Calculated properties

hexagonal InHf2N (P6_3/mmc, #194) by revTPSS => energy of formation -1.13 eV/atom
BiAlO3 (Cm) by hybrid DFT (HSE06) => energy of formation -2.09 eV/atom
monoclinic CoMg2Sr3O6 (C2, #5) by r²SCAN+rVV10 => energy of formation -2.61 eV/atom
GaAl3P3Sb (Amm2) by vdW-DF-cx => energy of formation -0.40 eV/atom